At the DFT-r2SCAN level, a film with its surfaces parallel to the (010) planes of CrIrNi (~8 Å thick, indexed on the ordered crystal's axes, outermost Cr replaced by V) shows a work function φ of 5.1 eV.
According to vdW-DF-C09, the (110) surface plane of Sc4ZnZr in P4/mmm (9.1-Å-thick slab) has a N(E) within ~0.2 eV of E_F of 1.432 states/eV per atom.